cubic ordered CdTe0.75Se0.25 in No. 215; DFT-LDA; CdTe–CdSe mixing energy (F-43m endmembers as reference): 10.19 meV per atom